Calculated properties

a-Ga-Zn-O (cation ratio Ga:Zn = 1:5), O atom (bonded to 4 Zn at 1.93 to 2.11 Å), sample 4, generated by quenching, no defect introduced | r2SCAN meta-GGA (remark: such values missed their lab check; a learned potential made the glass) | NQCC C_Q for ¹⁷O -2.38 MHz | electric-field-gradient (EFG) asymmetry η 0.81